{"compound": "TiS2", "space_group": "P-3m1", "method": "DFT-LDA", "density of states within about 0.2 eV of the Fermi energy [states/eV per atom]": 0.206, "average Fermi velocity [10⁵ m/s]": 3.570}
{"compound": "monoclinic Nb₄Ta₂C₃", "space_group": "C2/m", "method": "AM05", "density of states within about 0.2 eV of the Fermi energy [states/eV per atom]": 0.345}
{"compound": "monoclinic HfZrSe₃Te", "space_group": "Pm", "system": "nanosheet, 2-layer", "method": "DFT (PBE)", "remark": "doubtful", "density of states within about 0.2 eV of the Fermi energy [states/eV per atom]": 0.131}
{"compound": "orthorhombic Ca₂MgPdZn", "space_group": "Imm2", "system": "(100) facet, film thickness 4.4 Å", "method": "DFT (PBEsol)", "remark": "doubtful", "density of states within about 0.2 eV of the Fermi energy [states/eV per atom]": 0.538}